Calculated properties

According to DD-PBE0 on HSE06 geometries, a platinum-on-silicon substitution (Pt_Si) in 4H-CSi (P63mc, hexagonal) (4H polytype, charge -1, spin 3/2, on the hexagonal site of Si, about C3v symmetry, nucleus: Pt with 4 C at 2.07 to 2.09 Å, part of the defect and with the most spin) (remark: transition-metal guests' couplings missed their lab check; the orbital term is left out, and may be large) has an anisotropic ¹⁹⁵Pt hyperfine coupling constant b (A∥ = a + 2b) of -6.51 MHz.